{"compound": "Ca₂Pd₄As₃", "space_group": "I4̄m2, #119", "method": "PBEsol", "mass per unit volume [g/cc]": 6.99, "energy above the convex hull of competing phases [meV per atom]": 30, "total density of states (TDOS) at EF [per eV per atom]": 0.42}
{"compound": "ZnPSeS₂", "space_group": "C2/m, #12", "method": "r²SCAN", "mass per unit volume [g/cc]": 3.60, "energy above the convex hull of competing phases [meV per atom]": 14, "atomisation energy per atom [eV/atom]": 3.13}